Relaxed structures from a DFT study of these cases:
- B on C's site with added H near the interface of SiO2 on the polar faces of 4H-SiC
- B on C's site near the interface of SiO2 on the polar faces of 4H-SiC

They can include metastable forms and reference structures, such as a clean host or a free molecule. Learned potentials proposed many of the starting structures, and made any amorphous part.

A periodic cell (BC90H9O63Si120), relaxed in r2SCAN:
283
Lattice="11.0972 0 0 -0.4268 11.089 0 -0.8096 0.6209 25.9901" pbc="T T T"
C 4.064 4.63 0.498
C 4.934 1.63 0.637
C 3.174 7.62 0.617
C 7.964 1.036 0.724
C 1.889 2.377 0.748
C 0.974 5.296 0.717
C 6.161 6.858 0.689
C 8.279 9.022 0.691
C 2.32 10.555 0.746
C 10.853 0.106 0.751
C 10.016 3.046 0.773
C 7.036 3.885 0.765
C 9.186 6.062 0.804
C 0.185 8.284 0.791
C 5.306 9.811 0.771
Si 3.628 2.894 1.224
Si 2.757 5.848 1.161
Si 6.599 2.17 1.335
Si 5.742 5.125 1.284
Si 7.856 7.316 1.342
Si 4.881 8.08 1.321
Si 1.897 8.813 1.33
Si 7.036 10.316 1.259
Si 4.036 11.037 1.35
Si 1.462 0.656 1.367
Si 0.608 3.574 1.372
Si 8.741 4.313 1.378
Si -0.223 6.58 1.425
Si 9.986 9.494 1.366
Si 9.637 1.359 1.482
C 2.754 5.838 3.115
C 1.472 0.663 3.248
C 6.599 2.146 3.223
C 3.623 2.893 3.152
C 5.732 5.107 3.184
C 7.879 7.315 3.225
C 4.882 8.065 3.205
C 1.906 8.8 3.219
C 10.003 9.516 3.249
C 7.038 10.306 3.18
C 4.038 11.03 3.229
C 9.607 1.382 3.317
C 0.622 3.604 3.251
C 8.74 4.353 3.25
C -0.219 6.567 3.278
Si 6.175 0.423 3.848
Si 3.188 1.173 3.845
Si 5.314 3.382 3.831
Si 2.344 4.121 3.811
Si 7.442 5.59 3.846
Si 4.452 6.335 3.814
Si 1.5 7.066 3.841
Si 6.595 8.567 3.828
Si 3.609 9.298 3.85
Si 0.215 1.891 3.91
Si 8.306 2.629 3.875
Si 10.45 4.839 3.881
Si 9.585 7.8 3.88
Si 0.622 10.022 3.87
Si 8.729 10.746 3.889
C 6.174 0.413 5.74
C 3.188 1.167 5.747
C 5.318 3.376 5.731
C 2.347 4.121 5.724
C 7.446 5.592 5.739
C 4.457 6.337 5.72
C 1.496 7.067 5.739
C 6.593 8.562 5.731
C 3.609 9.292 5.741
C 0.207 1.894 5.786
C 8.309 2.63 5.752
C 10.449 4.846 5.761
C 9.588 7.804 5.764
C 0.625 10.026 5.767
C 8.727 10.752 5.773
Si 1.487 0.667 6.398
Si 9.585 1.394 6.379
Si 6.6 2.137 6.356
Si 3.617 2.889 6.377
Si 0.646 3.625 6.377
Si 8.735 4.359 6.364
Si 5.732 5.105 6.356
Si 2.766 5.838 6.377
Si -0.212 6.574 6.366
Si 7.867 7.324 6.359
Si 4.886 8.06 6.363
Si 1.91 8.791 6.38
Si 10.014 9.529 6.394
Si 7.017 10.276 6.391
Si 4.038 11.012 6.368
C 6.607 2.132 8.228
C 8.74 4.36 8.242
C 5.728 5.108 8.243
C -0.21 6.581 8.244
C 7.863 7.333 8.238
C 1.485 0.671 8.291
C 9.587 1.394 8.254
C 3.621 2.881 8.275
C 0.653 3.626 8.258
C 2.763 5.836 8.279
C 4.887 8.057 8.261
C 1.907 8.79 8.272
C 10.013 9.537 8.281
C 7.014 10.283 8.29
C 4.034 10.998 8.252
Si 7.002 3.861 8.826
Si 9.166 6.117 8.827
Si 7.883 0.927 8.912
Si 4.91 1.628 8.886
Si 1.923 2.402 8.933
Si 10.046 3.11 8.851
Si 4.036 4.599 8.926
Si 1.056 5.346 8.912
Si 6.165 6.828 8.889
Si 3.188 7.561 8.916
Si 0.197 8.299 8.9
Si 8.296 9.049 8.904
Si 5.303 9.777 8.917
Si 2.332 10.516 8.902
Si -0.658 11.268 8.908
C 10.051 3.107 10.716
C 7.013 3.902 10.68
C 9.166 6.136 10.679
C 7.902 0.942 10.832
C 1.898 2.42 10.846
C 4.03 4.624 10.841
C 1.048 5.349 10.827
C 6.165 6.83 10.79
C 3.184 7.57 10.827
C 0.179 8.292 10.794
C 8.288 9.056 10.801
C 5.295 9.763 10.83
C 2.275 10.494 10.795
C -0.664 11.278 10.803
B 4.872 1.658 10.875
Si 8.752 4.382 11.116
Si 1.466 0.683 11.42
Si 5.765 5.104 11.401
Si -0.26 6.567 11.407
Si 7.878 7.308 11.396
Si 1.871 8.78 11.429
Si 10.008 9.549 11.404
Si 7.013 10.29 11.445
H 5.619 0.962 11.487
Si 9.604 1.432 11.459
Si 6.722 2.265 11.489
Si 0.6 3.63 11.467
Si 2.758 5.851 11.468
Si 4.898 8.047 11.471
Si 3.931 10.884 11.514
Si 3.572 2.936 11.584
C 8.741 4.346 12.843
C 1.477 0.681 13.28
C 5.814 5.086 13.287
C -0.289 6.542 13.312
C 7.897 7.279 13.294
C 1.868 8.796 13.307
C 10.011 9.566 13.275
C 7.015 10.288 13.336
C 9.588 1.46 13.444
C 6.642 2.197 13.421
C 0.562 3.634 13.426
C 2.775 5.864 13.38
C 4.912 8.054 13.42
C 4.002 10.959 13.433
C 3.568 2.94 13.537
Si 7.637 5.447 13.815
Si 8.371 2.893 13.921
Si 10.197 4.805 13.87
Si 4.547 6.301 13.942
Si 1.413 7.077 13.918
Si 9.591 7.823 13.862
Si 0.611 10.05 13.901
Si 8.726 10.787 13.942
Si 6.165 0.431 13.978
Si 3.158 1.148 13.992
Si 0.227 1.881 14.009
Si 5.351 3.424 13.997
Si 6.655 8.532 13.975
Si 2.233 4.207 14.084
Si 3.545 9.206 14.062
C 8.731 4.428 15.171
H 1.252 7.153 15.365
O 9.531 7.957 15.494
O 6.04 0.444 15.593
O 2.954 1.014 15.623
O 5.529 3.639 15.628
O 4.776 6.167 15.574
O 6.98 8.573 15.609
O 0.658 10.215 15.55
O 8.725 10.53 15.576
O 0.431 1.667 15.671
O 1.948 4.504 15.693
O 3.311 8.926 15.675
Si 8.478 9.018 16.146
Si 1.522 0.545 16.244
H 8.714 4.475 16.257
Si 5.174 4.924 16.549
H 10.399 1.774 17.106
Si 2.378 5.136 17.13
O 2.424 6.751 17.136
Si 3.069 8.242 17.14
Si 6.211 0.753 17.156
O 7.442 1.785 17.318
O 3.861 4.564 17.422
O 6.255 5.304 17.683
O 8.745 8.969 17.714
O 4.878 1.462 17.76
O 4.536 8.173 17.803
O 1.212 11.51 17.845
O 6.067 10.407 17.871
O 10.009 1.544 17.962
O 2.089 9.114 18.089
Si 8.595 2.16 18.389
O 1.486 4.579 18.358
O 8.704 3.783 18.523
Si 5.569 9.07 18.647
O 8.94 6.489 18.706
Si 8.382 7.995 18.95
Si 1.47 10.334 18.959
O 6.771 8.073 19.061
Si 4.551 2.22 19.161
O 2.987 2.599 19.295
Si 5.873 5.049 19.279
O 5.482 3.491 19.428
Si 8.694 5.084 19.491
Si 1.875 3.696 19.676
O 0.053 10.021 19.657
O 8.148 1.454 19.778
H 4.821 5.938 19.762
O 4.837 9.558 19.988
O 0.522 2.988 20.218
O 7.223 5.239 20.154
O 2.493 10.681 20.188
O 4.966 1.166 20.306
O 9.039 8.595 20.286
O 9.802 4.874 20.642
Si 4.049 10.77 20.684
Si 10.083 9.7 20.825
O 2.431 4.646 20.897
Si 8.658 1.173 21.28
Si -0.526 3.607 21.304
O 9.248 10.997 21.316
O 9.503 2.487 21.731
O 1.05 6.705 21.752
O -0.235 9.035 22.08
O 7.342 0.932 22.211
Si 1.644 5.254 22.184
O 4.513 10.666 22.234
O 0.398 4.229 22.506
Si 0.192 7.643 22.756
Si 5.619 11.522 23.071
O 9.963 6.799 23.196
O 2.525 5.521 23.516
O 5.222 1.573 23.834
O 1.14 7.919 24.046
O 8.835 4.459 24.091
O 4.099 3.699 24.212
O 9.773 2.031 24.309
O 5.082 5.985 24.303
O 3.938 8.177 24.26
O 6.679 8.243 24.267
O 2.392 10.113 24.325
O 8.71 10.374 24.322
O 6.161 10.65 24.306
O 0.002 11.231 24.322
O 2.62 1.58 24.357
Si 9.591 5.876 24.464
Si 3.679 5.176 24.604
Si 4.071 2.205 24.745
Si 5.324 7.509 24.811
Si 2.444 8.558 24.759
Si 7.319 9.666 24.828
Si 1.501 11.314 24.894
Si 9.636 11.622 24.877
Si 8.803 3.12 25.036
O 7.452 2.136 25.315
O -0.092 5.663 25.276
O 8.55 6.763 25.345
H 0.998 3.01 25.642
H 6.258 4.495 25.661
H -0.646 8.857 25.686
H 4.464 10.442 25.669

A periodic cell (BC90H9O63Si120), relaxed in r2SCAN:
283
Lattice="11.0972 0 0 -0.4268 11.089 0 -0.8096 0.6209 25.9901" pbc="T T T"
C 4.059 4.634 0.497
C 4.929 1.633 0.637
C 3.169 7.624 0.617
C 7.959 1.039 0.726
C 1.883 2.38 0.748
C 0.969 5.3 0.717
C 6.157 6.861 0.69
C 8.275 9.024 0.693
C 2.315 10.558 0.746
C 10.848 0.109 0.752
C 10.011 3.049 0.774
C 7.031 3.887 0.766
C 9.181 6.064 0.804
C 0.18 8.287 0.791
C 5.301 9.814 0.772
Si 3.623 2.897 1.224
Si 2.752 5.852 1.159
Si 6.594 2.173 1.337
Si 5.737 5.128 1.284
Si 7.852 7.319 1.343
Si 4.876 8.083 1.322
Si 1.892 8.816 1.33
Si 7.031 10.319 1.26
Si 1.456 0.659 1.367
Si 0.602 3.577 1.371
Si 8.735 4.315 1.38
Si -0.228 6.583 1.424
Si 9.981 9.497 1.367
Si 4.031 11.04 1.35
Si 9.631 1.362 1.484
C 2.748 5.842 3.113
C 1.465 0.667 3.248
C 6.592 2.148 3.224
C 3.617 2.897 3.151
C 5.727 5.109 3.184
C 7.874 7.317 3.226
C 4.877 8.068 3.205
C 1.901 8.803 3.219
C 9.998 9.519 3.25
C 7.033 10.309 3.181
C 4.032 11.033 3.229
C 9.6 1.386 3.32
C 0.614 3.607 3.25
C 8.733 4.354 3.253
C -0.225 6.57 3.278
Si 6.169 0.426 3.849
Si 3.182 1.176 3.844
Si 5.308 3.385 3.831
Si 2.335 4.126 3.807
Si 7.436 5.592 3.847
Si 4.447 6.337 3.813
Si 1.494 7.07 3.84
Si 6.59 8.569 3.828
Si 3.604 9.301 3.85
Si 0.208 1.893 3.912
Si 8.297 2.63 3.881
Si 10.441 4.842 3.882
Si 9.58 7.803 3.88
Si 0.617 10.025 3.871
Si 8.724 10.749 3.89
C 6.169 0.414 5.742
C 3.182 1.171 5.746
C 5.311 3.379 5.732
C 2.335 4.129 5.715
C 7.44 5.594 5.74
C 4.452 6.338 5.72
C 1.489 7.072 5.737
C 6.589 8.564 5.73
C 3.604 9.294 5.741
C 0.199 1.896 5.789
C 8.296 2.63 5.761
C 10.438 4.849 5.763
C 9.583 7.807 5.764
C 0.621 10.03 5.768
C 8.723 10.754 5.773
Si 1.482 0.669 6.399
Si 9.577 1.395 6.385
Si 6.585 2.136 6.369
Si 3.603 2.898 6.364
Si 0.636 3.63 6.374
Si 8.724 4.359 6.37
Si 5.729 5.106 6.356
Si 2.758 5.844 6.371
Si -0.22 6.577 6.366
Si 7.864 7.326 6.36
Si 4.883 8.061 6.361
Si 1.905 8.795 6.38
Si 10.01 9.532 6.395
Si 7.014 10.278 6.391
Si 4.033 11.014 6.368
C 6.579 2.125 8.25
C 8.726 4.357 8.25
C 5.728 5.108 8.244
C -0.216 6.583 8.245
C 7.864 7.333 8.238
C 1.483 0.674 8.295
C 9.575 1.393 8.26
C 3.597 2.901 8.251
C 0.638 3.633 8.255
C 2.755 5.846 8.272
C 4.887 8.057 8.259
C 1.904 8.795 8.273
C 10.013 9.539 8.281
C 7.017 10.282 8.287
C 4.029 11 8.252
Si 6.989 3.849 8.849
Si 9.161 6.112 8.831
Si 7.869 0.923 8.925
Si 4.854 1.644 8.884
Si 1.909 2.414 8.921
Si 10.035 3.11 8.854
Si 4.03 4.615 8.904
Si 1.05 5.351 8.909
Si 6.167 6.827 8.889
Si 3.188 7.568 8.912
Si 0.197 8.301 8.9
Si 8.3 9.048 8.905
Si 5.311 9.777 8.908
Si 2.336 10.517 8.911
Si -0.661 11.271 8.91
C 10.047 3.102 10.718
C 6.997 3.849 10.705
C 9.167 6.121 10.683
C 7.901 0.922 10.843
C 1.897 2.441 10.837
C 4.039 4.674 10.818
C 1.051 5.354 10.823
C 6.181 6.819 10.79
C 3.195 7.582 10.823
C 0.193 8.295 10.794
C 8.31 9.047 10.803
C 5.348 9.732 10.818
C 2.333 10.503 10.807
C -0.65 11.28 10.804
B 4.893 1.657 10.872
Si 8.735 4.36 11.122
Si 1.487 0.684 11.414
Si 5.786 5.093 11.403
Si -0.258 6.567 11.406
Si 7.892 7.302 11.398
Si 1.889 8.795 11.427
Si 10.025 9.548 11.405
H 3.913 1.37 11.484
Si 9.603 1.428 11.463
Si 6.654 2.173 11.534
Si 3.55 3.042 11.541
Si 0.591 3.636 11.464
Si 2.755 5.876 11.464
Si 4.915 8.031 11.471
Si 7.041 10.279 11.45
Si 4.054 10.853 11.514
C 8.745 4.34 12.85
C 1.492 0.685 13.273
C 5.822 5.081 13.289
C -0.28 6.542 13.31
C 7.909 7.275 13.297
C 1.883 8.799 13.306
C 10.026 9.565 13.277
C 7.031 10.279 13.342
C 9.599 1.457 13.448
C 0.569 3.636 13.423
C 2.783 5.868 13.374
C 4.926 8.049 13.418
C 4.032 10.953 13.432
C 6.652 2.181 13.461
C 3.579 2.949 13.5
Si 7.647 5.444 13.821
Si 8.379 2.888 13.93
Si 10.203 4.805 13.872
Si 4.556 6.297 13.942
Si 1.421 7.08 13.916
Si 9.603 7.822 13.863
Si 0.628 10.052 13.898
Si 8.74 10.782 13.946
Si 6.182 0.42 13.995
Si 3.174 1.149 13.975
Si 0.239 1.882 14.005
Si 5.36 3.419 13.998
Si 6.669 8.526 13.978
Si 2.241 4.211 14.075
Si 3.561 9.203 14.062
C 8.743 4.428 15.178
H 1.261 7.153 15.363
O 9.544 7.955 15.496
O 0.682 10.222 15.546
O 6.051 0.402 15.611
O 2.974 1.03 15.607
O 5.514 3.635 15.63
O 4.779 6.166 15.575
O 6.991 8.565 15.613
O 8.739 10.524 15.58
O 0.448 1.671 15.667
O 1.971 4.501 15.687
O 3.324 8.922 15.675
Si 8.489 9.013 16.148
Si 1.545 0.554 16.236
H 8.731 4.481 16.263
Si 5.176 4.923 16.551
H 10.405 1.763 17.105
Si 2.385 5.135 17.129
O 2.428 6.75 17.136
Si 3.077 8.24 17.14
Si 6.22 0.738 17.167
O 7.447 1.777 17.318
O 3.868 4.571 17.433
O 6.263 5.298 17.681
O 8.749 8.961 17.717
O 1.661 0.425 17.837
O 4.883 1.452 17.761
O 4.543 8.17 17.807
O 6.079 10.403 17.899
O 10.015 1.535 17.96
O 2.095 9.114 18.086
Si 8.602 2.154 18.387
O 1.489 4.571 18.352
O 8.713 3.776 18.519
O 8.947 6.482 18.705
Si 5.575 9.06 18.661
Si 8.39 7.987 18.952
Si 1.479 10.336 18.954
O 6.778 8.063 19.071
Si 4.559 2.212 19.161
O 2.996 2.597 19.297
Si 5.882 5.04 19.277
O 5.492 3.482 19.424
Si 8.702 5.076 19.489
Si 1.881 3.693 19.673
O 0.059 10.03 19.65
O 8.153 1.452 19.777
H 4.83 5.928 19.763
O 4.836 9.542 20.001
O 0.53 2.982 20.217
O 7.232 5.23 20.153
O 2.499 10.679 20.187
O 4.975 1.157 20.305
O 9.053 8.588 20.284
O 9.809 4.867 20.64
Si 4.053 10.763 20.687
Si 10.091 9.7 20.821
O 2.432 4.647 20.892
Si 8.661 1.169 21.28
Si -0.519 3.6 21.303
O 9.249 10.991 21.314
O 9.51 2.481 21.732
O 1.048 6.702 21.75
O -0.224 9.036 22.076
O 7.344 0.931 22.211
Si 1.645 5.253 22.182
O 4.513 10.666 22.238
O 0.403 4.224 22.505
Si 0.192 7.643 22.755
Si 5.62 11.525 23.073
O 9.961 6.803 23.196
O 2.526 5.523 23.513
O 5.221 1.577 23.832
O 1.139 7.917 24.045
O 8.831 4.462 24.091
O 4.098 3.702 24.214
O 9.767 2.034 24.311
O 5.08 5.989 24.304
O 3.935 8.181 24.26
O 6.676 8.248 24.268
O 2.386 10.115 24.324
O 8.707 10.376 24.324
O 6.16 10.656 24.31
O -0.003 11.237 24.323
O 2.619 1.583 24.356
Si 9.587 5.88 24.463
Si 3.677 5.179 24.604
Si 4.07 2.207 24.745
Si 5.321 7.513 24.812
Si 2.441 8.561 24.759
Si 7.316 9.669 24.831
Si 1.497 11.318 24.894
Si 9.631 11.626 24.879
Si 8.797 3.123 25.037
O 7.445 2.14 25.317
O -0.096 5.665 25.276
O 8.545 6.765 25.346
H 0.992 3.013 25.642
H 6.253 4.496 25.662
H -0.651 8.861 25.686
H 4.46 10.445 25.67

A periodic cell (BC90H9O63Si120, charge +1, net moment 1 μB), relaxed in r2SCAN:
283
Lattice="11.0972 0 0 -0.4268 11.089 0 -0.8096 0.6209 25.9901" pbc="T T T"
C 4.064 4.635 0.494
C 4.933 1.635 0.634
C 3.175 7.625 0.612
C 10.855 0.11 0.746
C 7.966 1.041 0.717
C 1.889 2.383 0.743
C 0.973 5.299 0.707
C 6.164 6.862 0.685
C 8.281 9.026 0.687
C 2.321 10.56 0.741
C 10.016 3.049 0.769
C 7.035 3.888 0.761
C 9.189 6.064 0.793
C 0.188 8.289 0.786
C 5.307 9.816 0.767
Si 3.628 2.9 1.219
Si 2.758 5.856 1.155
Si 6.596 2.175 1.33
Si 5.741 5.131 1.278
Si 7.855 7.325 1.338
Si 4.881 8.085 1.316
Si 1.9 8.82 1.325
Si 7.036 10.321 1.252
Si 4.035 11.043 1.344
Si 1.462 0.661 1.361
Si 0.606 3.577 1.368
Si 8.74 4.316 1.373
Si -0.221 6.591 1.422
Si 9.986 9.501 1.362
Si 9.637 1.363 1.478
C 3.625 2.897 3.149
C 2.755 5.842 3.112
C 1.473 0.667 3.245
C 6.601 2.149 3.219
C 0.624 3.608 3.248
C 8.741 4.357 3.246
C 5.734 5.11 3.181
C 7.882 7.318 3.222
C 4.884 8.069 3.202
C 1.909 8.804 3.216
C 10.006 9.52 3.246
C 7.04 10.31 3.176
C 4.04 11.034 3.226
C 9.609 1.386 3.315
C -0.216 6.571 3.274
Si 6.175 0.428 3.845
Si 3.188 1.178 3.841
Si 5.313 3.387 3.827
Si 2.345 4.126 3.808
Si 7.442 5.594 3.842
Si 4.453 6.34 3.81
Si 1.502 7.073 3.838
Si 6.595 8.572 3.825
Si 3.61 9.304 3.847
Si 0.216 1.895 3.907
Si 8.306 2.633 3.871
Si 10.45 4.844 3.878
Si 9.586 7.806 3.878
Si 0.624 10.027 3.867
Si 8.73 10.751 3.886
C 6.177 0.415 5.738
C 3.191 1.17 5.745
C 8.312 2.634 5.75
C 5.321 3.379 5.728
C 2.35 4.124 5.721
C 7.448 5.595 5.737
C 4.459 6.34 5.717
C 1.499 7.07 5.736
C 6.595 8.565 5.728
C 3.612 9.294 5.739
C 0.21 1.897 5.784
C 10.452 4.849 5.758
C 9.591 7.807 5.762
C 0.628 10.029 5.765
C 8.73 10.755 5.771
Si 1.49 0.668 6.396
Si 9.589 1.396 6.378
Si 6.603 2.139 6.354
Si 3.62 2.891 6.375
Si 0.649 3.627 6.375
Si 8.738 4.361 6.362
Si 5.736 5.108 6.353
Si 2.769 5.84 6.376
Si -0.209 6.577 6.365
Si 7.871 7.327 6.358
Si 4.89 8.063 6.362
Si 1.913 8.793 6.379
Si 10.018 9.532 6.393
Si 7.021 10.279 6.39
Si 4.042 11.014 6.367
C 6.61 2.135 8.227
C 8.743 4.364 8.241
C 5.731 5.112 8.241
C -0.206 6.584 8.243
C 7.866 7.337 8.236
C 1.487 0.674 8.289
C 9.589 1.397 8.253
C 3.625 2.884 8.273
C 0.655 3.63 8.257
C 2.766 5.839 8.277
C 4.89 8.06 8.26
C 1.909 8.793 8.271
C 10.015 9.539 8.28
C 7.017 10.286 8.288
C 4.036 11 8.252
Si 7.007 3.863 8.826
Si 9.171 6.12 8.827
Si 7.887 0.928 8.914
Si 4.915 1.63 8.886
Si 1.926 2.404 8.933
Si 10.05 3.111 8.852
Si 4.04 4.601 8.927
Si 1.06 5.348 8.914
Si 6.169 6.831 8.89
Si 3.193 7.563 8.917
Si 0.201 8.301 8.901
Si 8.3 9.051 8.905
Si 5.308 9.78 8.919
Si 2.335 10.517 8.903
Si -0.654 11.27 8.91
C 10.054 3.108 10.716
C 7.014 3.904 10.679
C 9.169 6.14 10.678
C 7.904 0.944 10.831
C 1.9 2.424 10.844
C 4.032 4.629 10.839
C 1.051 5.352 10.826
C 6.168 6.834 10.789
C 3.187 7.574 10.827
C 0.182 8.296 10.793
C 8.291 9.059 10.801
C 5.298 9.767 10.829
C 2.279 10.498 10.794
C -0.663 11.281 10.802
B 4.874 1.662 10.874
Si 8.754 4.388 11.118
Si 1.466 0.688 11.424
Si 5.766 5.11 11.406
Si -0.259 6.572 11.412
Si 7.88 7.313 11.401
Si 1.872 8.784 11.434
Si 10.009 9.553 11.408
H 5.6 0.985 11.531
Si 9.606 1.436 11.467
Si 6.728 2.269 11.496
Si 0.601 3.636 11.473
Si 2.758 5.856 11.473
Si 4.9 8.051 11.478
Si 7.015 10.293 11.451
Si 3.933 10.883 11.521
Si 3.568 2.945 11.588
C 8.745 4.346 12.844
C 1.48 0.684 13.28
C 5.818 5.088 13.286
C -0.286 6.544 13.313
C 7.901 7.28 13.295
C 1.872 8.799 13.308
C 10.014 9.568 13.276
C 7.018 10.29 13.338
C 9.592 1.462 13.446
C 6.646 2.199 13.423
C 0.565 3.636 13.425
C 2.78 5.867 13.381
C 4.917 8.056 13.42
C 4.005 10.96 13.434
C 3.572 2.942 13.534
Si 7.64 5.45 13.82
Si 8.373 2.896 13.929
Si 10.199 4.809 13.876
Si 4.551 6.304 13.949
Si 1.415 7.08 13.925
Si 9.594 7.827 13.868
Si 0.614 10.053 13.907
Si 8.728 10.788 13.948
Si 6.168 0.432 13.986
Si 3.16 1.151 13.996
Si 0.23 1.884 14.015
Si 5.354 3.428 14.002
Si 6.658 8.534 13.981
Si 2.234 4.212 14.09
Si 3.548 9.207 14.07
C 8.733 4.432 15.174
H 1.252 7.156 15.371
O 9.533 7.96 15.496
O 6.04 0.446 15.596
O 2.957 1.018 15.623
O 5.533 3.644 15.628
O 4.783 6.169 15.575
O 6.985 8.575 15.611
O 0.66 10.221 15.551
O 8.728 10.531 15.578
O 0.436 1.672 15.672
O 1.946 4.509 15.694
O 3.311 8.925 15.677
Si 8.481 9.021 16.154
Si 1.526 0.549 16.251
H 8.714 4.48 16.259
Si 5.176 4.926 16.556
H 10.408 1.789 17.122
Si 2.377 5.138 17.136
O 2.425 6.753 17.134
Si 3.07 8.244 17.148
Si 6.216 0.754 17.163
O 7.449 1.785 17.313
O 3.86 4.564 17.419
O 6.257 5.306 17.687
O 8.748 8.972 17.72
O 1.642 0.426 17.849
O 4.883 1.464 17.764
O 4.539 8.175 17.803
O 6.073 10.406 17.871
O 10.012 1.544 17.969
O 2.088 9.118 18.089
Si 8.597 2.164 18.391
O 1.484 4.577 18.36
O 8.707 3.787 18.516
O 8.944 6.492 18.704
Si 5.572 9.07 18.651
Si 8.385 7.996 18.956
Si 1.471 10.336 18.963
O 6.774 8.073 19.062
Si 4.554 2.222 19.166
O 2.99 2.6 19.295
Si 5.878 5.051 19.286
O 5.485 3.493 19.43
Si 8.699 5.086 19.489
Si 1.877 3.694 19.678
O 0.051 10.025 19.655
O 8.143 1.462 19.778
H 4.825 5.94 19.768
O 4.838 9.56 19.988
O 0.526 2.985 20.223
O 7.231 5.24 20.157
O 2.493 10.681 20.192
O 4.968 1.168 20.311
O 9.04 8.596 20.291
O 9.808 4.876 20.638
Si 4.049 10.77 20.685
Si 10.082 9.706 20.825
O 2.432 4.648 20.897
Si 8.657 1.178 21.279
Si -0.524 3.609 21.303
O 9.246 11.002 21.316
O 9.501 2.492 21.734
O 1.053 6.711 21.749
O -0.232 9.045 22.081
O 7.344 0.935 22.214
Si 1.643 5.258 22.18
O 4.512 10.665 22.236
O 0.396 4.236 22.508
Si 0.194 7.652 22.748
Si 5.619 11.523 23.067
O 9.964 6.807 23.191
O 2.522 5.526 23.515
O 5.225 1.572 23.837
O 1.139 7.925 24.045
O 8.831 4.466 24.09
O 4.104 3.704 24.211
O 9.773 2.035 24.307
O 5.086 5.988 24.302
O 3.941 8.182 24.257
O 6.687 8.242 24.267
O 2.398 10.12 24.323
O 8.713 10.375 24.32
O 6.161 10.651 24.306
O 0.003 11.233 24.319
O 2.618 1.589 24.355
Si 9.592 5.882 24.451
Si 3.68 5.181 24.594
Si 4.072 2.209 24.737
Si 2.446 8.563 24.749
Si 5.327 7.513 24.802
Si 7.321 9.67 24.82
Si 1.503 11.32 24.885
Si 9.637 11.625 24.868
Si 8.802 3.123 25.028
O 7.451 2.139 25.314
O -0.095 5.674 25.275
O 8.558 6.771 25.345
H 0.997 3.016 25.638
H 6.257 4.498 25.656
H -0.643 8.862 25.681
H 4.465 10.446 25.665
